Calculated properties

Ru3AlSi2 (P4/mmm) by r²SCAN -> real permittivity ε′ at 633 nm 7.4, imaginary part of the dielectric function at 633 nm 5.5